Lu3AlO6 (No. 148) by r²SCAN -> bulk modulus 177 GPa
FrPd2O3 (No. 166) by HSE06 -> calculated energy gap 1.91 eV
ZnCrF5 (No. 14) by r2SCAN+U -> effective mass of electrons 2.40 m0
Zr2CuGe4 (No. 63) by r²SCAN -> shear modulus μ 81.0 GPa, Young's modulus 199 GPa, lateral contraction ratio ν 0.23, density 7.39 g/cm^3, modulus of hydrostatic compression 122 GPa, universal elastic anisotropy (AU) 0.24